Simulation summary

[DFT-PBEsol] Ni3In4(110) [C2/m], film 7.8 angstroms in thickness (remark: doubtful): near-Fermi-level density of states (DOS, window half-width ≈ 0.2 eV) = 0.718 states/eV per atom
[rMS-RPBEl] HfZr2(10-10) [P6/mmm], film 12.9 angstroms in thickness: work function Φ = 3.1 eV
[SCAN] GeTe2 [I-42d], (110) surface, 6.2 Å film (remark: doubtful: it includes the strain energy of another functional's geometry): E_surf = 0.3 J m⁻²
[r²SCAN+D3(BJ)-ATM] VTlF2(11-20) [R-3m], film 6.5 angstroms in thickness (remark: doubtful: it includes the strain energy of another functional's geometry): E_surf = 0.8 J m⁻²
[DFT (LDA)] V4W3Mn [P4/mmm], (110) surface, 10.6 Å film (remark: doubtful: it includes the strain energy of another functional's geometry): E_surf = 3.5 J m⁻²
[DFT-HSE06] ordered MgIn0.75Ga0.25(110) [P4/mmm], film 11.3 angstroms in thickness: theoretical band gap Eg = 0.0 eV
[DFT-r2SCAN] Ca2Ir5B4 [Fmmm], nickel substitutional on iridium (NiIr) (site 3 of 3), 1/15 substitution: near-Fermi-level density of states (DOS, window half-width ≈ 0.4 eV) = 0.263 states/eV per atom
[DFT-HSE06] La2PAs [P4/mmm], (110) surface, 6.0 Å film: theoretical smallest direct gap = 0.459 eV